HSE06 predicts that La23CmCu24Bi32 [I-4] has a computed band gap of 0.51 eV.